DFT results

| crystal | space group | case | method | result | experiment |
|---|---|---|---|---|---|
| AgSnGaF$_6$ | P3 | (0001) biaxial strain, ε = -1.5% | HSE06 hybrid DFT | calculated E$_g$^dir 5.245 eV | - |
| Y$_3$GeTe$_2$ | P$\bar{3}$m1 | - | PET-OMAD-S (machine-learned potential) | lowest Γ-point phonon frequency excluding acoustic modes (imaginary reported as negative) 80.32 cm^-1 | - |
| V$_6$RhSi | Pm$\bar{3}$ | - | PET-OMat-S (machine-learned potential) | formation energy -0.40 eV per atom | - |
| Ga$_5$P$_4$Sb | Cm | - | r2SCAN+D3(BJ) | formation energy -0.42 eV per atom | - |
| diamond (C) | - | (110) biaxial strain, ε = +2.4% | HSE06 hybrid DFT | calculated band gap E$_g$ 5.07 eV | unstrained C (diamond, Fd-3m): band gap = 5.4 eV (298 K) |
| CdGaSbSe | R3m | -1% biaxial strain in the (0001) plane | HSE06 hybrid DFT | out-of-plane strain normal to (0001) 0.581 % | - |
| CuPd | P$\bar{6}$m2 | - | r2SCAN meta-GGA | DOS within ~0.2 eV of E$_F$ 0.449 states/eV per atom; mean magnitude of the group velocity on the Fermi surface 6.420 10⁵ m/s; G$_H$ 55.57 GPa; polycrystalline Young's modulus (Hill) 150.6 GPa; second-order elastic constant C$_{11}$ 254.0 GPa; second-order elastic constant C$_{12}$ 136.3 GPa | - |
| TaPt$_2$ | Immm | - | TM | formation energy -0.73 eV per atom | - |